r²SCAN+rVV10 gives C<sub>3</sub>H<sub>4</sub>KN<sub>7</sub>O in P2<sub>1</sub> a mean on site force constant (K) of 45 N/m, a mean on site force constant (C) of 853 N/m, a mean on site force constant (O) of 534 N/m, a mean on site force constant (N) of 630 N/m and a mean on site force constant (H) of 240 N/m.
r²SCAN+rVV10 and r²SCAN predicts that BeCd<sub>3</sub>Se<sub>4</sub> in P-43m has an electron Frohlich coupling of 0.454, an electron polaron binding of 13 meV, an electron polaron mass of 0.15 m_e, a hole Frohlich coupling of 1.48, a hole polaron binding of 43 meV and a mean longitudinal polar phonon of 29 meV.
r²SCAN+rVV10 gives Al<sub>4</sub>BaSe<sub>7</sub> in Pc a mean on site force constant (Ba) of 25 N/m, a mean on site force constant (Al) of 181 N/m and a mean on site force constant (Se) of 131 N/m.
DFT (r2SCAN) gives NiZr<sub>4</sub>P in P4/mcc a plasma energy of 2.7 eV, a root mean square Fermi speed of 0.26 ×10⁶ m/s, a coupling weighted logarithmic mean phonon energy of 16 meV, a coupling weighted root mean square phonon energy of 19 meV, a lambda times mean square phonon energy of 200 meV² and a phonon energy below which half of lambda lies of 18 meV.
r²SCAN+rVV10 gives MnCuRbTe<sub>2</sub> in I-4m2 (for T = 300 K) a frequency below which heat is carried in 100 nm grains (50%) of 38 cm-1 and a frequency below which heat is carried in 100 nm grains (90%) of 71 cm-1.
DFT (r2SCAN) predicts that RbGaCr2O8 in C2/m has a mean on site force constant (Rb) of 31 N/m, a mean on site force constant (Ga) of 247 N/m, a mean on site force constant (Cr) of 1011 N/m and a mean on site force constant (O) of 281 N/m.
DFT (r2SCAN) predicts that BiTlP<sub>2</sub>S<sub>6</sub> in P2<sub>1</sub> (for T = 300 K) has a cubic forces at classical thermal displacements percent of harmonic of 16, a four phonon percent of heat carrying phonons scattering of 19 and a tunnelling percent of conductivity of 31.
r²SCAN+rVV10 predicts that SnZn<sub>2</sub>Se<sub>4</sub> in I-4 (remark: without LO-TO splitting) has a top optical phonon of 246 cm⁻¹.
HSE06 with spin–orbit coupling predicts that n-type carriers in AlCsH<sub>4</sub> in Pnma has a Seebeck coefficient at 900 K (doping 1e+18 per cm³) of -761 μV/K, a Seebeck coefficient at 900 K (doping 1e+19 per cm³) of -563 μV/K, a Seebeck coefficient at 900 K (doping 1e+20 per cm³) of -364 μV/K and a Seebeck coefficient at 900 K (doping 1e+21 per cm³) of -167 μV/K.
PBEsol with spin–orbit coupling predicts that In<sub>3</sub>Ir<sub>2</sub>Y<sub>3</sub> in P-62m has a plasma energy of 3.4 eV, a root mean square Fermi speed of 0.39 ×10⁶ m/s, a coupling weighted logarithmic mean phonon energy of 9.4 meV, a coupling weighted root mean square phonon energy of 12 meV, a lambda times mean square phonon energy of 81 meV² and a phonon energy below which half of lambda lies of 9.7 meV.
DFT (r2SCAN) gives HoAl2 in Fd-3m a superconducting gap without 4f moments of 0.095 meV, a London penetration depth without 4f moments of 62 nm, a coherence length without 4f moments of 620 nm, a Sommerfeld coefficient with phonon enhancement of 6.6 mJ/(K² mol of formula units), a states of both spins at Fermi level of 0.65 per eV per atom and a plasma energy of 3.8 eV.
DFT (r2SCAN) gives Y3O2F5 in Pnma (at 300 K) a lattice thermal conductivity of 2.9 W/(m K), an isotopically pure lattice thermal conductivity of 2.9 W/(m K), a lattice thermal conductivity in 100 nm grains of 2.4 W/(m K), a lattice thermal diffusivity of 1.1 mm²/s, an isochoric heat capacity of 2.68 MJ/(m³ K) and a heat capacity weighted anharmonic linewidth percent of frequency of 3.0.